Calculated properties

At the MACE-MPA-0 (machine-learned potential) level, ZrHf3Si4 in Cmc21 (Cmc21 order with 50% unlike pairs) shows an energy per atom referenced to the Cmc21-ordered phase with 40% unlike pairs of 0.165 meV/atom.